First-principles data

With DFT (r2SCAN), we obtain for the point defect Mo_i in monoclinic HfO2 (space group P21/c, monoclinic) (M_tot = 1 μ_B at q = -3, M_tot = 0 μ_B at q = -4) (remark: one charge is never the lowest (negative U); one charge would lose its carrier to a band; from an extrapolated curve; such values missed their lab check) a relaxation energy in charge state -4, from the equilibrium geometry of charge state -3 of 0.88 eV and a HR factor, q = -4, starting at the q = -3 geometry of 39.
With DD-r2SCAN, we obtain for the Al_Ga–V_O center in GaInO4Zn (space group P2/m, monoclinic) (cation-ordered model, O sublattice site surrounded by 2 Ga + 2 Zn at 1.99 Å on average, spin moment 1 μB at charge +1 and 0 μB at charge 0, higher-energy local minimum at charge +1) (remark: one charge is never the lowest (negative U); the pair isn't bound at some charges; such values missed their lab check) a relaxation energy in charge state +1, from the equilibrium geometry of charge state 0 of 1.37 eV, a HR factor, q = +1, starting at the q = 0 geometry of 63, an effective phonon frequency ħΩ for charge state +1 in the +1/0 configuration coordinate diagram of 19 meV, a relaxation energy in charge state 0, from the equilibrium geometry of charge state +1 of 1.16 eV, a HR factor, q = 0, starting at the q = +1 geometry of 47 and an effective phonon frequency ħΩ for charge state 0 in the +1/0 configuration coordinate diagram of 21 meV.
With DFT (r2SCAN), we obtain for the point defect Al_Zr in baddeleyite (O2Zr) (M_tot = 1 μ_B at q = 0, M_tot = 0 μ_B at q = -1) (remark: the same atoms are lower as another defect; from an extrapolated curve; such values missed their lab check) a relaxation energy in charge state 0, from the equilibrium geometry of charge state -1 of 0.66 eV and a HR factor, q = 0, starting at the q = -1 geometry of 16.
With DFT (r2SCAN), we obtain for interstitial Ir in beta-Si3N4 (space group P63/m) (net spin 2 μB at charge +1 and 1 μB at charge 0) (remark: such values missed their lab check) a relaxation energy in charge state +1, from the equilibrium geometry of charge state 0 of 1.53 eV, a HR factor, q = +1, starting at the q = 0 geometry of 97, an effective phonon frequency ħΩ for charge state +1 in the +1/0 configuration coordinate diagram of 14 meV, a relaxation energy in charge state 0, from the equilibrium geometry of charge state +1 of 1.12 eV, a HR factor, q = 0, starting at the q = +1 geometry of 63 and an effective phonon frequency ħΩ for charge state 0 in the +1/0 configuration coordinate diagram of 15 meV.
Calculations on the point defect Ir_i in zinc-blende AsGa (M_tot = 1 μ_B at q = +2, M_tot = 2 μ_B at q = +1) with HISS (remark: the spin is unsure; such values missed their lab check) yield a relaxation energy in charge state +2, from the equilibrium geometry of charge state +1 of 0.13 eV, a HR factor, q = +2, starting at the q = +1 geometry of 8.7, an effective phonon frequency ħΩ for charge state +2 in the +2/+1 configuration coordinate diagram of 14 meV, a relaxation energy in charge state +1, from the equilibrium geometry of charge state +2 of 0.14 eV, a HR factor, q = +1, starting at the q = +2 geometry of 8.9 and an effective phonon frequency ħΩ for charge state +1 in the +2/+1 configuration coordinate diagram of 14 meV.
Calculations on the point defect Ni_Si in 3C-CSi (space group F-43m, cubic) (M_tot = 1 μ_B at q = +1, M_tot = 2 μ_B at q = 0) with HISS (remark: such values missed their lab check) yield a relaxation energy in charge state +1, from the equilibrium geometry of charge state 0 of 0.29 eV, a HR factor, q = +1, starting at the q = 0 geometry of 4.9, an effective phonon frequency ħΩ for charge state +1 in the +1/0 configuration coordinate diagram of 50 meV, a relaxation energy in charge state 0, from the equilibrium geometry of charge state +1 of 0.33 eV, a HR factor, q = 0, starting at the q = +1 geometry of 5.1 and an effective phonon frequency ħΩ for charge state 0 in the +1/0 configuration coordinate diagram of 55 meV.
With HISS, we obtain for the Sb_Si–Cl_i center in diamond cubic Si (M_tot = 0 μ_B at q = +2, M_tot = 1 μ_B at q = +1) (remark: one charge is never the lowest (negative U); the pair isn't bound at some charges; from an extrapolated curve; such values missed their lab check) a relaxation energy in charge state +1, from the equilibrium geometry of charge state +2 of 0.17 eV and a HR factor, q = +1, starting at the q = +2 geometry of 9.8.
Calculations on the point defect As_O in alpha-quartz O2Si (space group P3221, trigonal) (M_tot = 0 μ_B at q = +3, M_tot = 1 μ_B at q = +2) with DFT (r2SCAN) (remark: it has rearranged away from the named sites; an unsure charge correction; a lower state was found; such values missed their lab check) yield a relaxation energy in charge state +3, from the equilibrium geometry of charge state +2 of 1.47 eV, a HR factor, q = +3, starting at the q = +2 geometry of 45, an effective phonon frequency ħΩ for charge state +3 in the +3/+2 configuration coordinate diagram of 27 meV, a relaxation energy in charge state +2, from the equilibrium geometry of charge state +3 of 2.01 eV, a HR factor, q = +2, starting at the q = +3 geometry of 92 and an effective phonon frequency ħΩ for charge state +2 in the +3/+2 configuration coordinate diagram of 19 meV.
Calculations on the point defect Mo_i in hexagonal GaN (M_tot = 2 μ_B at q = +2, M_tot = 1 μ_B at q = +1) with DD-r2SCAN (remark: such values missed their lab check) yield a relaxation energy in charge state +2, from the equilibrium geometry of charge state +1 of 0.70 eV, a HR factor, q = +2, starting at the q = +1 geometry of 38, an effective phonon frequency ħΩ for charge state +2 in the +2/+1 configuration coordinate diagram of 16 meV, a relaxation energy in charge state +1, from the equilibrium geometry of charge state +2 of 0.70 eV, a HR factor, q = +1, starting at the q = +2 geometry of 36 and an effective phonon frequency ħΩ for charge state +1 in the +2/+1 configuration coordinate diagram of 16 meV.